We ran PBE+SOC on LaPb3 (Pm-3m) (on the lattice of LaSn3) (remark: doubtful) and found that its density of states within about 0.2 eV of the Fermi level is 0.641 states/eV per atom and its mean Fermi velocity is 4.532 10⁵ m/s.

When YAg (Cmcm) is calculated with PBE, the density of states within about 0.2 eV of the Fermi level is 0.888 states/eV per atom and the mean Fermi velocity is 3.308 10⁵ m/s.

We ran PBEsol on Bh CoPt and found that its density of states within about 0.2 eV of the Fermi level is 0.993 states/eV per atom, its mean Fermi velocity is 3.667 10⁵ m/s, its spin polarisation near the Fermi level is -64.10 % and its largest spin moment on one atom is 1.893 μB. Experimentally, CoPt (CuAuI type, P4/mmm) has an ordered moment of 1.6 μB (for Co, atomically ordered).

We ran optB86b-vdW on CeNi4Pb (Cmmm, no. 65) (remark: doubtful) and found that its density of states within about 0.2 eV of the Fermi level is 1.661 states/eV per atom.